At the r²SCAN level, Pu2AsS (R-3m) shows a total magnetic moment per atom of 0.00 μB per atom.